amorphous indium gallium zinc oxide with an atomic ratio of In:Ga:Zn = 3:1:1, O atom (neighbours Ga at 1.84 Å (which has 5 O), Zn at 1.97 Å (5 O), In at 2.17 Å (6 O), In at 2.20 Å (4 O); 3.68 Å from the defect) at an O vacancy holding one H (charge -1; as H on metal; the missing O was bonded to 3 In; nearest metals In at 1.8 Å, In at 1.9 Å, In at 2.1 Å, Ga at 3.5 Å and In at 3.7 Å) by HSE06 on r²SCAN geometries (remark: such values missed their lab check; a learned potential made the glass; it may ionize in a larger cell; metals trap two of the electrons, and in HSE06 such forms are almost never as stable as charge +1) -> quadrupole coupling C_Q of ¹⁷O -2.04 MHz, field-gradient asymmetry η 0.52
unimolecular gas-phase decomposition of Pd(PF3)2 to Pd(PF3) + PF3 by PBE0-D3(BJ)//ωB97X-D3(BJ) (remark: not checked against measurements) -> bond dissociation energy at 0 K 1.33 eV
zinc-blende SiGe, vacant Ge site, an ordered alloy, charge -1, spin 1/2, about Cs symmetry, nucleus: Si with 3 Ge at 2.42 to 2.47 Å, 3.33 Å from the atom with the most spin by PBEsol on HSE06 geometries (remark: a lower, rearranged state exists; the state is in doubt; the ground state is unsure; the isotropic part lacks core polarization) -> isotropic ²⁹Si hyperfine coupling a -303 MHz, axial ²⁹Si hyperfine coupling b (A∥ = a + 2b) -13.8 MHz
2H-WSe2 (P63/mmc), Pb on W's site by r²SCAN+rVV10 with HSE06 band edges (remark: such peaks were too low in GaN) -> emission peak if radiative (electron capture at charge 0) 0.84 eV
SiH3Cl* dissociation to SiH3* + Cl* on the CoSi(100) surface exposing both Co and Si by harmonic transition-state theory on RPBE//rev-vdW-DF2 (remark: it probably has a faster way to split) -> log10 of the forward rate constant in s⁻¹ (200 °C) 8.8, log10 of the forward rate constant in s⁻¹ (300 °C) 9.6, log10 of the forward rate constant in s⁻¹ (400 °C) 10.1, log10 of the backward rate constant in s⁻¹ (300 °C, per site at unit coverages) 9.0, log10 of the reaction probability per collision from the gas (300 °C) -1.0
low-density a-InGaZnO4 (ρ = 5.24 g/cm³), O atom (bonded to 2 In and 1 Ga; 3.66 Å from the defect) at an O vacancy holding two H (charge +2; as one H on metal and a hydroxyl; the missing O was bonded to 2 Ga and 1 Zn; nearest metals Ga at 1.9 Å, Ga at 1.9 Å, Zn at 2.6 Å, In at 3.6 Å and Ga at 3.8 Å) by HSE06 on r²SCAN geometries (remark: such values missed their lab check; a learned potential made the glass) -> quadrupole coupling C_Q of ¹⁷O 5.75 MHz
polar orthorhombic (Pca21) Hf0.5Zr0.5O2, (001)-oriented film at -1% epitaxial strain, biaxial, one Hf16Zr16O64 special quasirandom structure, uniform switching through the t-phase by DFT-PBEsol (remark: the same calculation in r2SCAN+rVV10 missed its lab check; real films switch at far lower fields) -> intrinsic coercive field from the path's steepest slope (forward) 14.5 MV/cm, intrinsic coercive field from the path's steepest slope (backward) 14.5 MV/cm
gaseous RuOF4 by ωB97M-V//PBE0-D3(BJ) -> energy of the triplet relative to the singlet 43.7 kJ/mol